{"formula": "GaP/Si(001) interface", "xc": "DFT (r2SCAN)", "valence band offset (GaP relative to Si) [eV]": -0.71, "conduction band offset (GaP relative to Si) [eV]": 0.36}